Ag1 Cu1 Zn2 (102) (P4/mmm), terminated by Zn over CuAg by r2SCAN meta-GGA => outward displacement of the outermost Zn atoms relative to the slab centre 0.07 Å
Ti2In5 (P4/mbm), (310) surface, ending in In over Ti by r2SCAN meta-GGA => outward displacement of the outermost In atoms relative to the slab centre 0.13 Å
Ni3P (I-4), (110) surface, ending in 2 Ni over NiP by r2SCAN meta-GGA => outward displacement of the outermost Ni atoms relative to the slab centre -0.22 Å
Cr2 Ni1 S4 (100) (C2/m), terminated by half a layer of Ni over S by r2SCAN meta-GGA => outward displacement of the outermost Ni atoms relative to the slab centre -0.70 Å
In4 Sr1 (101) (I4/mmm), terminated by half a layer of Sr over In by r2SCAN meta-GGA => outward displacement of the outermost Sr atoms relative to the slab centre -0.56 Å
FeSi-type RuGe (110), terminated by Ge over RuGe by r2SCAN meta-GGA => outward displacement of the outermost Ge atoms relative to the slab centre -0.04 Å
Fe2(SeO3)3 (P63/m), (11-22) surface, ending in O (out of SeO) over 2 O (out of 3 O), SeO, 2 Fe (out of Fe2SeO), SeO (out of Fe2SeO), O (out of 3 O), Se (out of SeO) and O by r²SCAN+U => outward displacement of the outermost O atoms relative to the slab centre 0.33 Å
barium monogermanide (BaGe) (Cmcm), (110) surface, terminated by Ba over Ge by r2SCAN meta-GGA => outward displacement of the outermost Ba atoms relative to the slab centre -0.04 Å
Cu1 Ho1 S2 (100) (Pnma), terminated by S over Ho by r2SCAN meta-GGA => outward displacement of the outermost S atoms relative to the slab centre 0.02 Å
Sc2 Te1 (001) (Pnma), terminated by half a layer of Sc over Te, Sc, Te, Sc, Sc, Sc, ScTe, ScTe, Sc, Sc, Sc, Te, Sc, Te, 2 Sc and Te by r2SCAN meta-GGA => outward displacement of the outermost Sc atoms relative to the slab centre -0.32 Å
ytterbium tantalate (YbTaO₄) (P2/c), (111̄) surface, terminated by O over 2 O by r2SCAN meta-GGA => outward displacement of the outermost O atoms relative to the slab centre 0.08 Å
BaLaCuO3 (Cmcm), (130) surface, ending in O over CuO2 by r2SCAN meta-GGA => outward displacement of the outermost O atoms relative to the slab centre -0.17 Å
In1 Pd2 Y1 (100) (Fm3̄m), terminated by half a layer of Pd over YIn by r2SCAN meta-GGA => outward displacement of the outermost Pd atoms relative to the slab centre -0.32 Å
Ag4 Pr3 Sn4 (100) (Immm), terminated by Ag4 Pr3 Sn4 over Ag4 Pr3 Sn4 by r2SCAN meta-GGA => outward displacement of the outermost Pr atoms relative to the slab centre -0.14 Å, outward displacement of the outermost Ag atoms relative to the slab centre -0.15 Å
Gd1 Pd1 Sb1 (101̄0) (P6₃mc), terminated by half a layer of Gd over PdSb by r2SCAN meta-GGA => outward displacement of the outermost Gd atoms relative to the slab centre -0.49 Å
ScHfSb (P4/nmm), (100) surface, ending in ScHfSb over ScHfSb by r2SCAN meta-GGA => outward displacement of the outermost Sc atoms relative to the slab centre -0.07 Å, outward displacement of the outermost Hf atoms relative to the slab centre 0.03 Å, outward displacement of the outermost Sb atoms relative to the slab centre 0.11 Å
La2Ti2O7 (Cmc21), (100) surface, ending in La2Ti2O7 over La2Ti2O7 by r2SCAN meta-GGA => outward displacement of the outermost La atoms relative to the slab centre -0.14 Å, outward displacement of the outermost Ti atoms relative to the slab centre -0.17 Å
Ni1 Sc3 Si3 (201̄) (C2/m), terminated by Sc over ScSi by r2SCAN meta-GGA => outward displacement of the outermost Sc atoms relative to the slab centre -0.20 Å
C₁₂H₁₀O₂PbS₂ (101) (P2₁/c), terminated by H over half a layer of H₄C₂O₂, 2 C and H by r²SCAN+rVV10 => outward displacement of the outermost H atoms relative to the slab centre 0.32 Å
Ca2 O3 Sr1 (213̄2) (P3̄m1), terminated by Ca2 O3 Sr1 over Ca2 O3 Sr1 by r2SCAN meta-GGA => outward displacement of the outermost Ca atoms relative to the slab centre -0.17 Å, outward displacement of the outermost Sr atoms relative to the slab centre 0.12 Å
As1 B2 P1 (101) (I4̄2d), terminated by half a layer of B over As by r2SCAN meta-GGA => outward displacement of the outermost B atoms relative to the slab centre -0.70 Å
Al2 La1 Pd1 (001) (Cmcm), terminated by Al over LaPd by r2SCAN meta-GGA => outward displacement of the outermost Al atoms relative to the slab centre -0.19 Å
B8 aluminum phosphide (101̄0), terminated by P over 2 Al by r2SCAN meta-GGA => outward displacement of the outermost P atoms relative to the slab centre 0.06 Å
LaCrO4 (P21/c), (011) surface, ending in O over O and LaCr by r²SCAN+U => outward displacement of the outermost O atoms relative to the slab centre 0.01 Å
rhombohedral CuTi₂S₄ (011̄2), terminated by S over S and Cu by r2SCAN meta-GGA => outward displacement of the outermost S atoms relative to the slab centre 0.25 Å
Eu5 Pb3 (110) (I4/mcm), terminated by half a layer of Eu₂Pb₂ over 2 Eu by r2SCAN meta-GGA => outward displacement of the outermost Eu atoms relative to the slab centre 0.03 Å, outward displacement of the outermost Pb atoms relative to the slab centre -0.28 Å
Bi12 O20 Sn1 (100) (I23), terminated by 2 O over 2 O and 4 Bi by r2SCAN meta-GGA => outward displacement of the outermost O atoms relative to the slab centre -0.45 Å
O5 Sr2 W1 (101) (Pnma), terminated by 2 O over Sr by r2SCAN meta-GGA => outward displacement of the outermost O atoms relative to the slab centre -0.08 Å
CsCuUSe3 (Cmcm), (001) surface, ending in half a plane of CsCuSe over Se by r²SCAN+rVV10 => outward displacement of the outermost Cu atoms relative to the slab centre -0.39 Å, outward displacement of the outermost Cs atoms relative to the slab centre -0.28 Å, outward displacement of the outermost Se atoms relative to the slab centre 0.04 Å
Ca2Pt2Cd (Immm), (001) surface, ending in Ca over Pt2Cd by r2SCAN meta-GGA => outward displacement of the outermost Ca atoms relative to the slab centre -0.17 Å
Al4 Au1 Ca1 Ge2 (101̄4) (R3̄m), terminated by Al over Al and Ge by r2SCAN meta-GGA => outward displacement of the outermost Al atoms relative to the slab centre -0.25 Å
Al(OH)₂I·2H₂O (100) (C2/c), terminated by half a layer of H over H by r²SCAN+rVV10 => outward displacement of the outermost H atoms relative to the slab centre -0.07 Å